DFT results

At the DFT (PBE) level, the (1 1 0) facet of zincblende SiC (hydrogen-terminated film, 12.4 Å thick) shows an electron affinity of 3.2 eV. At the WC level, AlB2-type YSi₂ shows a density of states within about 0.2 eV of the Fermi level of 0.614 states/eV per atom. According to PBE+D3, a neutral native N interstitial in InAl₃N₃P (Cm) (simulation box of 24 atoms) (remark: doubtful) has a density of states within about 0.4 eV of the Fermi level of 0.061 states/eV per atom. According to DFT (PBEsol), B₂NP (R3m) has a formation energy of -0.4 eV per atom.